First-principles data

beta-trisilicon tetranitride, substitutional Cr on the Si site (CrSi), charge 0, spin 1, about Cs symmetry, nucleus: Si with 4 N at 1.73 to 1.74 Å, 2.98 Å from the atom with the most spin; HSE; net spin within the atom's Voronoi cell: 0.005 electrons; atomic s spin population ρ_s (PAW sphere): 0.002 electrons; integrated p spin density inside the atomic PAW sphere: 0.004 electrons; integrated d spin density inside the atomic PAW sphere: 0.001 electrons
zinc-blende Si0.5Ge0.5 [F-43m, cubic], interstitial B (B(i)), an ordered alloy, charge 0, spin 1/2, about Cs symmetry, nucleus: Si with 1 B at 1.96 Å and 3 Ge at 2.38 to 2.47 Å, 2.92 Å from the atom with the most spin; PBEsol on HSE06 geometries (remark: this charge is never the stable one); net spin within the atom's Voronoi cell: 0.019 electrons
elemental silicon-I, interstitial Hf (Hf(i)), charge +1, spin 3/2, about Td symmetry, nucleus: Si with 4 Si at 2.32 to 2.46 Å and 1 Hf at 2.52 Å, 2.52 Å from the atom with the most spin, mean of 4 alike; PBEsol on HSE06 geometries; net spin within the atom's Voronoi cell: 0.074 electrons
ordered Hf0.5Zr0.5O2 [Pc, monoclinic], substitutional La on the Hf site (LaHf), polar orthorhombic phase, Hf and Zr in alternate (001) planes, charge +2, spin 3/2, about C1 symmetry, nucleus: La with 8 O at 2.29 to 2.95 Å, part of the defect, 4.66 Å from the atom with the most spin; PBEsol on HSE06 geometries (remark: a lower, rearranged state exists; the defect's images may have set the spin's place); net spin within the atom's Voronoi cell: 0.051 electrons
4H-SiC [P63mc], Al on Si's site, 4H polytype, charge 0, spin 1/2, on the hexagonal site of Si, about C1 symmetry, nucleus: C with 4 Si at 1.89 to 1.90 Å, 6.07 Å from the atom with the most spin; DD-PBE0 on HSE06 geometries (remark: the cell is far too small for this state; sensitive to the k-mesh); net spin within the atom's Voronoi cell: 0.043 electrons
α-quartz silicon dioxide, substitutional Ag on the Si site (AgSi), charge -2, spin 1/2, about C2 symmetry, nucleus: Si with 4 O at 1.59 to 1.62 Å, 6.23 Å from the atom with the most spin, mean of 2 alike; PBEsol on HSE06 geometries; net spin within the atom's Voronoi cell: 0.001 electrons
zinc-blende gallium(III) phosphide [F-43m, cubic], gallium–phosphorus divacancy (VGa–VP), charge +1, spin 1/2, about Cs symmetry, nucleus: P with 4 Ga at 2.36 to 2.38 Å, 3.84 Å from the atom with the most spin; DD-PBE0 on HSE06 geometries; net spin within the atom's Voronoi cell: 0.041 electrons
HfSiO4 (hafnium orthosilicate) [I4_1/amd, tetragonal], pair made of substitutional N on the O site and an O vacancy (NO–VO), charge +2, spin 1/2, about Cs symmetry, nucleus: O with 1 Si at 1.63 Å and 2 Hf at 2.12 to 2.30 Å, 2.71 Å from the atom with the most spin, mean of 2 alike; r²SCAN on HSE06 geometries; net spin within the atom's Voronoi cell: 0.034 electrons